First-principles data

orthorhombic KBaInBr4 [I2_12_12_1, No. 24] by r2SCAN+rVV10 → calculated band gap Eg 3.5 eV
rhombohedral GeCN2 [R-3m, No. 166] by r2SCAN+D4 → conduction-band density of states effective mass 0.47 mₑ, minimum energy separation to the next conduction band for states near the CBM 3.29 eV, electron effective mass in the lightest direction 0.43 mₑ, largest principal value of the conduction-band effective mass tensor 0.50 mₑ, interband spacing to the next-higher band at the electron band edge 4.03 eV, DOS effective mass md* for holes 2.82 mₑ
LiTaS2 [P21/m] by r²SCAN → atomic volume 16 Å^3/atom
tetragonal BaSn2SeI4 [I4/mcm, No. 140] by r2SCAN+rVV10 → conduction-band effective mass 0.28 mₑ
monoclinic Na2LiBP2 [P2_1/c, No. 14] by r2SCAN+rVV10 → atomic volume 20 Å^3/atom
Zr5Sn4 [P63/mcm] by PBEsol → mean linear thermal expansion coefficient at 300 K (full QHA, PBEsol) 9.3 ppm/°C, PBEsol thermal expansion mode cancellation ratio −α_neg/α_pos at 300 K 0.0 %
hexagonal NaMgPb [P-62m, No. 189] by r²SCAN → atomic volume 26 Å^3/atom
tetragonal AcSI [P4/nmm, No. 129] by HSE06 → calculated minimum direct band gap 3.54 eV
rhombohedral RuIr3B [R3m, No. 160] by r²SCAN → formation enthalpy -0.1 eV/atom
defect chalcopyrite HgAl2Te4 by evGW0 from r2SCAN → minimum vertical QP gap in eigenvalue-only self-consistent GW with fixed W (evGW0) 2.40 eV
rhombohedral Ca3(BO3)As [R-3c, No. 167] by r²SCAN → net spin moment 0.0 Bohr magnetons per atom
tetragonal dilithium nickel tetrafluoride [I4/mmm, No. 139], compare: mixture by RPBE → RPBE equilibrium volume 10.87 Å^3/atom, formation energy computed using the RPBE functional -2.313 eV/atom, highest RPBE on-site magnetic moment 1.60 μB